{"formula": "a free-standing (101) film of 4 cation layers cut from anatase (I41/amd) TiO2", "case": "in-plane lattice relaxed, with areas as cut, bare", "xc": "HSE06 on r2SCAN+rVV10 geometries", "remark": "not checked against measurements; the k-mesh can miss a band edge", "ionisation energy I (mean of top and bottom faces) [eV]": 8.47, "electron affinity E_vac − E_C (avg. of both sides) [eV]": 4.53, "computed bandgap energy (counting any surface states) [eV]": 3.94}
{"formula": "antipolar o-ZrO2 (100) film (Pbca, freestanding, 8 cation layers thick)", "case": "orientation given in the axes of a 10.1 × 5.3 × 5.1 Å cell, both faces clean", "xc": "HSE06 on r2SCAN+rVV10 geometries", "remark": "not checked against measurements; the k-mesh can miss a band edge", "ionisation energy I (mean of top and bottom faces) [eV]": 8.11, "electron affinity E_vac − E_C (avg. of both sides) [eV]": 2.96, "computed bandgap energy (counting any surface states) [eV]": 5.15}